DFT results

hybrid DFT (HSE06) predicts that an adatom of Ti on free-standing monolayer PdS2 (pentagonal) (remark: an unsure charge correction; such values missed their lab check) has an ε(−/2−) − Ev of 2.64 eV, an Ec − ε(−/2−) of -0.46 eV and a position of the -1/-2 defect transition level relative to E_vac of -3.56 eV.
hybrid DFT (HSE06) gives B on C's site next to interstitial H in 3C-SiC in F-43m (in its lowest form at each charge) (remark: not checked against measurements) an ε(+/0) − Ev of 0.02 eV, a pressure coefficient of the energy separation from the VBM up to the (+1/0) level of 1 meV/GPa and a pressure coefficient of EC − ε(+1/0) of -4 meV/GPa.
DD-r2SCAN gives silicon-site rhenium (Re_{Si}) in zinc-blende SiGe (ordered-alloy cell, N↑ − N↓ equivalent to 2 μB with defect charge +1 and 1 μB with defect charge 0) an ε(+/0) − Ev of 0.06 eV and an Ec − ε(+/0) of 1.04 eV.
hybrid DFT (HSE06) gives an oxygen interstitial (O_{i}) in zinc-blende boron nitride (remark: a lower state may be missing; the host's gap may be too narrow; this method missed its lab check) an ε(+/0) − Ev of 1.38 eV and an Ec − ε(+/0) of 4.41 eV.
r2SCAN+rVV10 with spin–orbit coupling gives Mo_Hf point defect in suspended monolayer 1T-HfS2 (remark: such values missed their lab check) an ε(2+/+) − Ev of -0.35 eV, an Ec − ε(2+/+) of 1.91 eV, a position of the +2/+1 defect transition level relative to E_vac of -6.99 eV, an ε(+/0) − Ev of 0.08 eV, an Ec − ε(+/0) of 1.48 eV and a position of the +1/0 defect transition level relative to E_vac of -6.56 eV.
hybrid DFT (HSE06) gives one N atom replacing one O atom in amorphous Ga-Zn oxide (Ga:Zn atomic ratio 5:1) (at the position of a host O atom formerly bound to Ga (1.81 Å), Ga (1.87 Å) and Ga (1.96 Å)) (remark: a learned potential made the glass; not checked against measurements, and a related check on crystals missed; one site in one model) an ε(+/−) − Ev of 1.68 eV.
DD-RSH-CAM gives Mg on Mo's site in 2H-MoS2 in P63/mmc (remark: the carriers may be the host's own) an ε(−/2−) − Ev of 0.88 eV and an Ec − ε(−/2−) of 0.59 eV.
hybrid DFT (HSE06) gives a silicon interstitial (Si_{i}) in cristobalite-like germanium diselenide in I-42d, #122 (remark: a lower state may be missing; a charge may not be stable; the host's gap may be too narrow; this method missed its lab check) an ε(2+/+) − Ev of 1.00 eV, an Ec − ε(2+/+) of 1.48 eV, an ε(+/0) − Ev of 1.11 eV and an Ec − ε(+/0) of 1.36 eV.
DD-r2SCAN gives oxygen-site sulfur (S_{O}) in m-hafnium oxide (O site, CN = 3 (Hf), d_avg = 2.08 Å, M = 0 μB (q = 0), 1 μB (q = -1)) an ε(0/−) − Ev of 6.10 eV and an Ec − ε(0/−) of 0.48 eV.
dielectric-dependent range-separated hybrid r2SCAN gives Mo-site Cu in free-standing 2H-MoSe2 single layer (remark: such values missed their lab check) an ε(+/0) − Ev of 0.45 eV, an Ec − ε(+/0) of 1.98 eV, a position of the +1/0 defect transition level relative to E_vac of -5.53 eV, an ε(0/−) − Ev of 1.49 eV, an Ec − ε(0/−) of 0.94 eV and a position of the 0/-1 defect transition level relative to E_vac of -4.49 eV.
DD-RSH-CAM predicts that zinc-site niobium (Nb_{Zn}) in indium gallium zinc oxide in R3m, #160 (remark: less sure for a partly filled d or f shell; the host's gap may be too wide) has an ε(3+/2+) − Ev of 4.01 eV and an Ec − ε(3+/2+) of 0.45 eV.
r2SCAN with HSE06 band edges predicts that zirconium-site boron (B_{Zr}) in polar orthorhombic zirconia (remark: the carriers may be the host's own; a charge may not be stable; the host's gap may be too narrow; the carriers probably lie mostly on the host's atoms; this method missed its lab check) has an ε(3+/2+) − Ev of 0.50 eV and an Ec − ε(3+/2+) of 5.00 eV.
G0W0 from r2SCAN + r2SCAN relaxation energies gives Si on F's site in CaF2 in Fm-3m (remark: a charge may not be stable; the host's gap may be too narrow; not converged with the cell's size; not checked against measurements) an ε(+/0) − Ev of 8.32 eV.
DD-RSH-CAM gives Mg on Hf's site in HfZrO4 in Cmmm an ε(2+/+) − Ev of 1.25 eV, an Ec − ε(2+/+) of 5.20 eV, an ε(+/−) − Ev of 1.56 eV, an Ec − ε(+/−) of 4.89 eV, an ε(−/2−) − Ev of 1.72 eV and an Ec − ε(−/2−) of 4.73 eV.
r2SCAN with HSE06 band edges gives a copper interstitial (Cu_{i}) in zinc-blende gallium phosphide in F-43m, #216 (remark: a lower state may be missing; less sure for a partly filled d or f shell; may be too deep; only probably shallow) an ε(+/0) − Ev of 2.11 eV and an Ec − ε(+/0) of 0.15 eV.
DFT (r2SCAN) predicts that aluminum-site mercury (Hg_{Al}) in wurtzite aluminum nitride in P6_3mc, #186 (lowest-energy configuration for each charge state) (remark: not checked against measurements) has an ε(+/0) − Ev of 0.21 eV, a pressure coefficient of the energy separation from the VBM up to the (+1/0) level of -1 meV/GPa and a pressure coefficient of EC − ε(+1/0) of 43 meV/GPa.